First-principles data

When ordered Hg₀.₅Zn₀.₅Te [R3m] (temperature: 300) is calculated with Boltzmann equation in PET-MAD, on a structure that the potential relaxed and DFT didn't, the coherence fraction κC/κL at 300 K (MLIP, BTE) is 2.95 %, the fraction of the scattering of heat-carrying phonons arising from four-phonon (4ph) processes at 300 K in a Boltzmann transport calculation with a machine learning interatomic potential (MLIP) is 28.7 %, the phonon MFP at 50% of cumulative κL at 300 K from the Boltzmann transport equation with an MLIP is 21.6 nm, the MLIP lattice thermal conductivity in the a direction at 300 K from the phonon BTE is 2.35 W/(m K), the κL along b at 300 K (BTE, MLIP) is 2.35 W/(m K) and the κph ∥ c (300 K, BTE, ML potential) is 1.62 W/(m K).
When Fe₄Ba₂OS₅ [P2₁] (gap: HSE06, wavelength: 193, period: 100, width: 30, height: 135) is calculated with r2SCAN with the gap of HSE06, with independent particles, the index of refraction of the film at 193 nm is 2.21 and the k_film(193 nm) is 1.15.
When a (101) slab of ordered Cd₀.₅Zn₀.₅I₂ [I4₁cd] is calculated with r2SCAN+rVV10 (remark: may be polar), the surface formation energy is 0.26 J m-2.
We ran hybrid DFT (HSE06) on ZrHf₂O₆ [Imma] and found that its calculated E_gap is 5.66 eV.
We ran r2SCAN+rVV10 on SnPb₄Se₅ [I4/m] and found that its mean atomic volume is 28.5 Å³/atom.
When Na₃CaFe₂P₃O₁₂ [P1̄] is calculated with r2SCAN+U, the bulk modulus B0 is 90 GPa.
We ran hybrid DFT (HSE06) on Au₃Ag₃Ge₁₀P₁₂ [R3m] and found that its calculated E_gap is 0.00 eV.
When a (0001) slab of Li₂Na₄O [P3̄m1] is calculated with DFT (r2SCAN) (remark: perhaps lowered by a distortion), the surface formation energy is 0.24 J m-2.
When YLa₂ [Cmcm] is calculated with DFT (r2SCAN), the calculated density is 5.64 g/cm^3, the cohesive energy is 3.99 eV/atom and the D(EF) is 1.30 per eV per atom.
When CsRbHfWO₉B₂ [Pna2₁] is calculated with DFT (r2SCAN), the mean atomic volume is 13.8 Å³/atom.
We ran r2SCAN+rVV10 on ZnAl2As2Se [Cmc21] and found that its enthalpy of formation is -0.66 eV/atom.
When ScLu₃O₆ [Ia3̄] is calculated with r2SCAN with the gap of HSE06, with independent particles, the highest principal refractive index n_max (λ → ∞) is 1.95 and the single-oscillator energy E0 is 10.5 eV.
We ran r2SCAN+D4 on HfPo [P4/nmm] and found that its bulk modulus B0 is 44 GPa.
When Ca₂SiO₃CN₂ [P6̄2m] is calculated with PBE0, the calculated E_gap is 5.82 eV.
When SnBi₂AgTlSe₅ [R3m] is calculated with r2SCAN+rVV10, the enthalpy of formation is -0.42 eV/atom.
When AlNi₂B₂ [Cmmm] is calculated with DFT (r2SCAN), the enthalpy of formation is -0.23 eV/atom.